First-principles data

LAK on r2SCAN geometries gives an In atom (bonded to 5 O at 2.06 to 2.26 Å) in low-density amorphous structure of InGaZnO4 at 5.24 grams per cubic centimetre (quenched, defect-free, sample ID 1) (remark: such values missed their lab check, which had only other elements; a learned potential made the glass) a quadrupole coupling C_Q of ¹¹⁵In of 256 MHz.